First-principles data

NbWHfC3 [P3m1]
functional: PBEsol
lowest optical phonon at the zone centre (negative if imaginary): 79.99 cm⁻¹

NaAg4Cl5 [I4/mmm, no. 139], uniaxially strained by +0.75% along [001]
functional: GFN1-xTB (tight binding)
lowest optical phonon at the zone centre (negative if imaginary): 12.44 cm⁻¹